DFT results

Formula & Space group & Functional & Bulk modulus B_0 [GPa] \\
\hline
TaNb2Pd & Cmmm & r2SCAN meta-GGA & 194 \\
LiBC2O4F2 & Cmcm & r2SCAN meta-GGA & 18 \\